DFT results

We ran DFT-PBE on As₂MgSn (#156) and found that its ΔHf is -0.3 eV/atom.
We ran DFT-PBEsol on AsGa₂N (#31) and found that its ΔHf is -0.3 eV/atom.
When Sn2SrCaHf4O12 (I4/mmm) is calculated with DFT-PBEsol (remark: doubtful: it includes the strain energy of another functional's geometry), the ΔHf is -3.1 eV/atom.
We ran DFT-r2SCAN on InLi (#166) and found that its ΔHf is -0.2 eV/atom.
When NaLiLa2Se4 (P4/mmm) is calculated with DFT-PBE, the ΔHf is -1.7 eV/atom.
When MgAl2PbO6 (P4/mmm) is calculated with DFT-PBE, the ΔHf is -2.0 eV/atom.
When B₄NiSc₃ (#71) is calculated with DFT-PBE, the ΔHf is -0.3 eV/atom.
When Mo₅N₇W₂ (#187) is calculated with DFT (LDA) (remark: doubtful: it includes the strain energy of another functional's geometry), the ΔHf is -0.7 eV/atom.
We ran DFT-r2SCAN on Ir₂NiPdSi₄ (#6) and found that its ΔHf is -0.6 eV/atom.
We ran DFT-PBE on an isolated sheet of BiS₆Sb₃ and found that its ΔHf is -0.3 eV/atom.
When Ag₇AuInSn (#6) is calculated with DFT-PBEsol, the ΔHf is 0.0 eV/atom.
When Co₃Ge₂Ni₅Si₂ (#156) is calculated with PET-OMat-S (machine-learned potential), the ΔHf is -0.3 eV/atom.
We ran DFT-r2SCAN on AsBInSb (#25) and found that its ΔHf is 0.2 eV/atom.
When Pt4GeSi (P-6m2) is calculated with DFT-PBEsol, the ΔHf is -0.4 eV/atom.
We ran SevenNet-l3i5 (machine-learned potential) on O₆RuSnSr₂ (#123) and found that its ΔHf is -1.9 eV/atom.
We ran PET-MAD-S 1.6+D3(BJ) (machine-learned potential) on CdTe₂Zn (#115) and found that its ΔHf is -0.5 eV/atom.